{"compound": "RbIrTe2", "space_group": "R-3m", "system": "(11-20) surface, 8.2 Å film", "method": "HSE06", "electron affinity (EA) [eV]": 2.80}
{"compound": "ordered Hf₀.₅Ti₀.₅Se₂(110) surface", "space_group": "Imma", "system": "10.3 Å thick layer", "method": "HISS", "electron affinity (EA) [eV]": 5.05}
{"compound": "PbMn₂Cl₆(112̄0) surface", "space_group": "P3̄1m", "system": "12.9 Å thick layer", "method": "HSE06", "electron affinity (EA) [eV]": 3.12}
{"compound": "InGa₄P₄Sb(100) surface", "space_group": "Imm2", "system": "4.0 Å thick layer", "method": "PBEsol", "electron affinity (EA) [eV]": 3.91}
{"compound": "CuIrS₂(100) surface", "space_group": "C2/m", "system": "11.7 Å thick layer", "method": "HLE16", "electron affinity (EA) [eV]": 3.84}
{"compound": "CsCNSe(010) surface", "space_group": "Pnma", "system": "12.7 Å thick layer", "method": "WC", "electron affinity (EA) [eV]": 1.07}
{"compound": "LiF2H", "space_group": "R-3m", "system": "(10-10) surface, 5.2 Å film", "method": "r²SCAN", "electron affinity (EA) [eV]": 1.66}
{"compound": "BaAg2GeS4", "space_group": "I222", "system": "(001) surface, 8.0 Å film", "method": "HLE17", "electron affinity (EA) [eV]": 4.28}